Compound  Case  Theory  TS bond length of the new In-O bond [Å]  TS bond length of the new H-O bond [Å]  TS bond length of the new H-C bond [Å]  Interatomic O-H distance at the TS for the shorter of two bonds that break [Å]  Transition-state O-H bond length, longer of the two bonds broken [Å]  TS bond length of the scissile In-C bond [Å]
α-cristobalite SiO₂(101) at a hydroxyl coverage of 4.9 nm⁻² (one OH per silanol Si)  reaction O-InEt2* + H2O → O-InEt(OH)* + C2H6 (co-reactant's ligand exchange; following O-H* + InEt3 → O-InEt2* + C2H6; the grafted In is bonded to one O and one OH of the surface), 1.63 nm² supercell  r2SCAN+rVV10  2.18  1.49  1.39  1.03  1.28  2.35